Computed values

With r2SCAN+U, we obtain for CaMnO2 (space group R-3m) an electron mass (in the ab plane) of 0.38 m_e and an electron mass (along c) of 0.40 m_e.
With r2SCAN+rVV10, we obtain for rhombohedral Zn2In2S5 (space group R3m) an electron mass (in the ab plane) of 0.20 m_e and an electron mass (along c) of 0.18 m_e.
With r2SCAN+rVV10, we obtain for monoclinic C10H18O6Zn (space group P2_1/c) an electron mass (along c) of 0.82 m_e and an electron mass (along b) of 12 m_e.
With r2SCAN+rVV10, we obtain for triclinic C12H14O4S3 (space group P-1) an electron mass (at 4° from [11−1]) of 2.9 m_e, an electron mass (at 31° from [101]) of 6.0 m_e and an electron mass (at 21° from [1−1−1]) of 35 m_e.
With r2SCAN+U, we obtain for Ca3Mn2O6 (space group I4/mmm) an electron mass (in the ab plane) of 0.73 m_e.
With r2SCAN+rVV10, we obtain for trigonal Pb2CdBr6 (space group P-3) an electron mass (in the ab plane) of 0.75 m_e and an electron mass (along c) of 0.86 m_e.
With r2SCAN, we obtain for triclinic NaPH (space group P1) an electron mass (at 19° from [01−1]) of 0.39 m_e, an electron mass (at 19° from [10−1]) of 0.52 m_e and an electron mass (at 7° from [111]) of 0.56 m_e.
With r2SCAN, we obtain for orthorhombic BaSiN2 (space group Pnma) an electron mass (along a) of 0.57 m_e, an electron mass (along c) of 1.4 m_e and an electron mass (along b) of 2.2 m_e.
With r2SCAN+rVV10, we obtain for monoclinic CaIn6Te10 (space group C2) an electron mass (along b) of 0.44 m_e, an electron mass (at 11° from [101]) of 0.58 m_e and an electron mass (at 23° from c) of 0.99 m_e.
Calculations on UI2Cl (space group Cmcm) with r2SCAN+rVV10 yield an electron mass (along a) of 0.31 m_e, an electron mass (along b) of 2.5 m_e and an electron mass (along c) of 2.6 m_e.
With r2SCAN+rVV10, we obtain for orthorhombic CsNaPtBi2 (space group Cmcm) an electron mass (along a) of 0.094 m_e, an electron mass (along c) of 0.73 m_e and an electron mass (along b) of 5.3 m_e.
Calculations on monoclinic Rb2TlCrBr6 (space group P2_1/c) with r2SCAN+U+rVV10 yield an electron mass (along b) of 6.7 m_e and an electron mass (at 21° from the normal to the bc plane) of 9.0 m_e.
With r2SCAN+rVV10, we obtain for monoclinic Rb3NdAc2S6 (space group C2/m) an electron mass (along b) of 0.55 m_e, an electron mass (normal to the bc plane) of 0.58 m_e and an electron mass (along c) of 0.67 m_e.
With r2SCAN+rVV10, we obtain for monoclinic Na3NdTm2Te6 (space group C2/m) an electron mass (along a) of 0.40 m_e, an electron mass (along b) of 0.40 m_e and an electron mass (normal to the ab plane) of 0.63 m_e.
Calculations on monoclinic Sr2ZrSnO6 (space group P2_1/c) with r2SCAN yield an electron mass (at 8° from the normal to the ab plane) of 0.55 m_e, an electron mass (along b) of 0.63 m_e and an electron mass (at 8° from a) of 0.65 m_e.
With r2SCAN+rVV10, we obtain for tetragonal Rb4CrS4 (space group P4_2/nmc) an electron mass (in the ab plane) of 2.2 m_e and an electron mass (along c) of 8.4 m_e.
Calculations on orthorhombic K3HF2 (space group Immm) with r2SCAN yield an electron mass (along a) of 0.70 m_e, an electron mass (along b) of 1.2 m_e and an electron mass (along c) of 1.8 m_e.
With r2SCAN, we obtain for hexagonal HoAl3C3 (space group P6_3/mmc) an electron mass (in the ab plane) of 0.25 m_e and an electron mass (along c) of 0.59 m_e.
With r2SCAN+U, we obtain for La3MoO6 (space group R-3) an electron mass (in the ab plane) of 2.8 m_e and an electron mass (along c) of 3.0 m_e.
Calculations on Tl2PbI2Cl2 (space group I4/mmm) with r2SCAN+rVV10 yield an electron mass (in the ab plane) of 0.36 m_e and an electron mass (along c) of 4.3 m_e.
With r2SCAN, we obtain for tetragonal Cs2CdF4 (space group I4/mmm) an electron mass (in the ab plane) of 0.49 m_e and an electron mass (along c) of 0.53 m_e.
With r2SCAN+rVV10, we obtain for monoclinic CsHgBr2F (space group P2_1/m) an electron mass (along b) of 0.38 m_e, an electron mass (along [101]) of 0.46 m_e and an electron mass (at 6° from [10−1]) of 0.72 m_e.
With r2SCAN, we obtain for orthorhombic LaHf2F11 (space group Ibam) an electron mass (along c) of 23 m_e, an electron mass (along b) of 30 m_e and an electron mass (along a) of 46 m_e.
With r2SCAN+rVV10, we obtain for monoclinic C14H17NO2 (space group P2_1) an electron mass (along b) of 2.8 m_e, an electron mass (at 20° from a) of 8.7 m_e and an electron mass (at 20° from the normal to the ab plane) of 19 m_e.